According to ωB97M-V//r²SCAN+rVV10, the reaction [C2H5O]* + HfCl4 → Cl* + [C2H5O]HfCl3 at a full inhibitor layer of ethanol (bound by EtOH + OH* → C2H5O* + H2O; 4.7 per nm²) on amorphous Ta₂O₅ surface with an OH density of 4.7 nm⁻² (1.27 nm² surface unit cell) (remark: not checked against measurements; from a constrained structure, not a true saddle; one patch of a glass that a learned potential made; the products lie above the transition state; the slab has a lower form; the top may be a constrained point on the way into the layer) has a transition-state energy (relative to the separated reactants) of -0.43 eV. According to RPBE//rev-vdW-DF2, the HBr* + O* -> OH* + Br* step on the Mo(321) slab (remark: the top lies below the separated reactants or products) has an activation barrier from the separately adsorbed reactants of -0.12 eV. At the transition-state theory on HSE06-D3(BJ)//r²SCAN+rVV10 level, the etch step HF(g) → F (on 1 Si) + H (on 1 N), with the surface's N-Si parted (HF splitting its H-F bond, starting over Si and N) on clean β-Si₃N₄(101̄0) surface (1.32 nm² supercell) (remark: not checked against measurements) shows a log10 of the rate constant of crossing the barrier in s⁻¹ (from the adsorbed state, 25 °C) of 11.7, a log10 of the rate constant of crossing the barrier in s⁻¹ (from the adsorbed state, 250 °C) of 12.0 and a log10 of the rate constant of crossing the barrier in s⁻¹ (from the adsorbed state, 600 °C) of 12.1. According to r²SCAN-D4//ωB97X-D3(BJ), the electron-induced dipolar dissociation of gaseous TiCl(NH₂) into Cl⁻ and Ti(NH₂)⁺ (remark: not checked against measurements) has a thermochemical threshold energy at 0 K of 7.92 eV. At the binary-encounter-Bethe (BEB) theory on Hartree-Fock orbitals with an ωB97M-V threshold level, gaseous ReO3Me (name: methyltrioxorhenium) (remark: not checked against measurements; Hartree-Fock's electronic state may differ from DFT's) shows a total electron-impact ionization cross section at 12 eV of 0.00366 Å², a total electron-impact ionization cross section at 15 eV of 0.346 Å², a total electron-impact ionization cross section at 20 eV of 2.03 Å², a total electron-impact ionization cross section at 30 eV of 5.31 Å², a total electron-impact ionization cross section at 50 eV of 8.52 Å² and a total electron-impact ionization cross section at 70 eV of 9.63 Å². According to transition-state theory on r²SCAN+rVV10, the ligand transfer F* + AlCl(CH3)2 → Cl* + AlF(CH3)2, which hands Cl to a top Al atom (originally bonded to 3 O and 3 F) on fluorinated α-Al2O3(0001), with 15.3 F per nm² (1.37 nm² cell) (remark: this method missed its lab check on barriers; a surface atom is also pulled from its site; the products lie above the transition state) has a log10 of the rate of crossing the barrier in s⁻¹ (from the gas at 1 Torr, per free site, 150 °C) of -12.7, a log10 of the rate of crossing the barrier in s⁻¹ (from the gas at 1 Torr, per free site, 250 °C) of -10.1, a log10 of the rate of crossing the barrier in s⁻¹ (from the gas at 1 Torr, per free site, 350 °C) of -8.4, a log10 of the rate constant of crossing the barrier in s⁻¹ (from the adsorbed state, 150 °C) of -4.9, a log10 of the rate constant of crossing the barrier in s⁻¹ (from the adsorbed state, 250 °C) of -1.6 and a log10 of the rate constant of crossing the barrier in s⁻¹ (from the adsorbed state, 350 °C) of 0.6. According to r²SCAN ΔSCF, an O atom (bonded to 1 Ti at 1.91 Å and 2 Zr at 2.07 to 2.14 Å; bonded to the added Ti; 4.3 Å into the monoclinic ZrO2(010) from the electrode's outer plane) at Ti on Zr's site (3.0 Å into the monoclinic ZrO2(010) from the electrode's outer plane) in a stack of monoclinic ZrO₂(010) slab contacted on both sides by TiN(001), with a surplus of 5.5 O atoms nm⁻² (remark: atoms' shifts narrowly missed their lab check; one small model of the interface; the shift's zero is unsure by a few tenths of an eV) has a core-level O 1s binding-energy shift (relative to the mean line 3 to 5.5 Å from the metal in the monoclinic ZrO2(010) without the defect) of -0.41 eV. At the rev-vdW-DF2//r²SCAN+rVV10 level, the reaction Ge-H* + Ru(tmm)(CO)3 → Ge-Ru(CO)3(tmm·H)* (Ru(tmm)(CO)3 = tricarbonyl(trimethylenemethane)ruthenium) on H-covered Si₀.₅Ge₀.₅(100)-(2×1) in which both atoms of every dimer carry one H each (1.22 nm² surface unit cell) (remark: r2SCAN+rVV10 missed its lab check on barriers; from a constrained structure, not a true saddle; one random arrangement of the alloy) shows an activation barrier (from the adsorbed state) of 1.26 eV and a transition-state energy (relative to the separated reactants) of 0.87 eV.